Calculated properties

crystal & system & functional & largest Cl–Nb–N bond angle [degrees] \\
\hline
gaseous NbCl5(py)⁺ & doublet, cation of: pentachloro(pyridine)niobium & ωB97X-D3(BJ) & 172 \\